diamond cubic Si [Fd-3m, #227], substitutional Ta dopant (Ta_{Si}), net charge +1, off-centre Ta in the optimised geometry by r2SCAN + T-matrix (remark: not checked against measurements) -> resonant frequency of phonon–defect scattering 2.0 THz
amorphous Al2O3 between Mo(110) electrodes with 6.2 more O per nm², Al atom (bonded to 5 O at 1.77 to 1.97 Å; 5.0 Å into the amorphous Al2O3 from the electrode's outer plane) in a stack by LAK ΔSCF on r2SCAN geometries (remark: atoms' shifts narrowly missed their lab check; one small model of the interface; the stack has a lower, rebuilt form; the shift's zero is unsure by a few tenths of an eV; the frozen core made Al's shifts 12% off in test molecules) -> ΔBE(Al 2p) vs. the mean in amorphous Al2O3 at 3–5.5 Å from the metal 0.42 eV
Hf [P63/mmc, #194], H hopping between interstitial positions, near-isotropic, value for the fastest direction, excluding tunneling, 1 bar H2 atmosphere, hypothetical dilute solution without compound formation by PBEsol + harmonic transition-state theory on rescaled r2SCAN geometries and vibrations (remark: the same calculation in r2SCAN missed its lab check on activation energies; beyond the dilute limit, so only a formal value) -> log₁₀ of the permeability Φ (atoms m⁻¹ s⁻¹) at 100 °C 18.5, log₁₀ of the permeability Φ (atoms m⁻¹ s⁻¹) at 400 °C 18.9, log₁₀ of the permeability Φ (atoms m⁻¹ s⁻¹) at 800 °C 19.2
gas-phase reaction PMe2Et → PMe2 + Et by a collision-limit estimate on r2SCAN-D4//PBE0-D3(BJ) (remark: not checked against measurements) -> log10 of the upper limit to the high-pressure-limit rate constant (s⁻¹) at 200 °C -9.7, log10 of the upper limit to the high-pressure-limit rate constant (s⁻¹) at 300 °C -4.6, log10 of the upper limit to the high-pressure-limit rate constant (s⁻¹) at 400 °C -1.0
amorphous TiO2 film surface with an areal OH density of 4.1/nm², reaction O-H* + HfCl4 → O-HfCl3* + HCl at a full inhibitor layer of 3-hexyne (bound by hexyne + H* → C6H11*; 2.7 per nm²), less one molecule per cell,, 10 Pa gas pressure, 1.46 nm² cell by transition-state theory on r2SCAN+rVV10 (remark: not checked against measurements; one patch of a glass that a learned potential made; the separated products may be too high; with estimated vibrations) -> −kB d ln k_des/d(1/T) of the gaseous product at 250 °C 0.56 eV, log10 of the pre-exponential factor for product desorption in s⁻¹ at 250 °C 15.8, log10 of the desorption rate constant of the gaseous product in s⁻¹ at 250 °C 10.4
Al(CH3)2* + WF6* → Al(CH3)2F* + WF5* on W(110) by harmonic transition-state theory on optB88-vdW//rev-vdW-DF2 (remark: the same calculation in rev-vdW-DF2 missed its lab check on barriers; an adsorbed state has a lower form, perhaps behind a barrier; only an estimate, as no saddle converged) -> common logarithm of the rate constant of the forward reaction in s⁻¹ per site, at 200 °C and unit coverages 11.9, common logarithm of the rate constant of the forward reaction in s⁻¹ per site, at 300 °C and unit coverages 11.7, common logarithm of the rate constant of the forward reaction in s⁻¹ per site, at 400 °C and unit coverages 11.7
W2C [P-31m, #162], Cu at an interstitial site (Cu_{i}) by PBEsol on r2SCAN geometries (remark: not checked against measurements) -> E_sol(Cu) vs. bulk Cu 3.28 eV
bare Ir(111) slab, N atom (in FN; bonded to F, and to Ir of the surface) of reacted NF3 (split into FN (on Ir) and 2 × F (on Ir)), areal coverage of 0.98 per square nanometer by RPBE ΔSCF on r2SCAN+rVV10 geometries (remark: its lab check passed, but had no case like this; other products may be lower) -> N 1s core-level binding energy (CLBE, Fermi-level reference, aligned to one measured peak) 398.18 eV